First-principles data

MgCuAl2 (Cmcm), (001) surface, 7.0 Å film / BLYP / work function: 3.37 eV
ordered PtS₀.₅SeTe₀.₅(010) surface (Cm, No. 8), 7.6 Å film / DFT (PBEsol) / work function: 5.06 eV
LaFe₂Si₂(100) surface (I4/mmm, No. 139), 4.1 Å film / DFT (PBE) (remark: doubtful) / work function: 3.88 eV
D022 TaPd₃(100) surface, 7.9 Å film / DFT (PBE) / work function: 4.68 eV
BaNi₂As₂(001) surface (C2/m, No. 12), 3.9 Å film / DFT (PBEsol) / work function: 4.41 eV
PtCuAl₄(100) surface (I422, No. 97), 6.1 Å film / DFT (PBE) / work function: 4.35 eV
Ru₂FePb(110) surface (Fm3̄m, No. 225), 8.8 Å film / DFT (PBE) / work function: 4.36 eV
GeSSe (P2/m, No. 10), two-dimensional crystal, 1 layer / PBE+D3(BJ) / work function: 5.69 eV
NaBi (P4/mmm), (110) surface, 12.2 Å film / DFT (PBEsol) / work function: 3.56 eV
NaCl-type LuBi(001) surface, 15.3 Å film / DFT (r2SCAN) / work function: 4.01 eV
NiAl, (110) slab, about 8 Å thick, with Si for the outermost Al / vdW-DF / work function: 4.81 eV
Ni3Pd, (111) film, about 8 Å thick, with Au for the outermost Ni / DFT (r2SCAN) / work function: 5.29 eV